Simulation summary

Crystal; Symmetry; Case; Functional; Remark; Surface energy σ [J m⁻²]
SrCa2MgPb2; Pmn21; (100) surface, 5.1 Å film; PBE; -; 0.46
CdZn2S2Se; I-4m2; (100) surface, 9.9 Å film; MS2; doubtful: it includes the strain energy of another functional's geometry; 0.43
Ta2TiC3; P-3m1; (10-10) surface, 5.4 Å film; PBEsol; -; 4.19
tetragonal MgGeAs₂; I4̄2d; (110) face, 6.3 Å slab; PBEsol; -; 0.66
zinc blende BP; -; (110) face, 4.8 Å slab; PBEsol; -; 2.22
monoclinic SnGe₂STe₂; Cm; (010) face, 4.2 Å slab; PBE; -; 0.17
GaAl5N6; P31m; (10-10) surface, 14.1 Å film; PBE; -; 2.20
hexagonal CoPd; P6̄m2; (112̄0) face, 6.6 Å slab; MEAM (force field); -; 2.06
hcp Y; -; (101̄1) face, 5.4 Å slab; WC; doubtful: it includes the strain energy of another functional's geometry; 1.04
cubic K3Sb; Fm-3m; (110) surface, 14.5 Å film; MACE-MPA-0 (machine-learned potential); -; 0.22
monoclinic La₄Y₂O₉; C2/m; (100) face, 13.5 Å slab; LDA; doubtful: it includes the strain energy of another functional's geometry; 1.60
delta-WN; P-6m2; (11-20) surface, 10.0 Å film; PBE; -; 1.67
Sc4CdPb; P-6m2; (11-20) surface, 7.5 Å film; PBE; doubtful: it includes the strain energy of another functional's geometry; 1.13
α′-CoFe; -; (110) face, 5.9 Å slab; PBE; doubtful: it includes the strain energy of another functional's geometry; 2.29
Ga2NP; P3m1; (11-20) surface, 7.1 Å film; PET-OMat-S (machine-learned potential); -; 0.33
PtZnGa8; C222; (010) surface, 17.3 Å film; PET-MAD-S 1.6 (machine-learned potential); -; 0.77